Task: estimate the r²SCAN result for BaTi₂F₁₀ (C2/c).
Answer: shear modulus 21.2 GPa, tensile modulus 55.9 GPa, Poisson's ratio σ 0.32, volumetric mass density 3.95 g cm⁻³, B 51.4 GPa and universal anisotropic index 2.0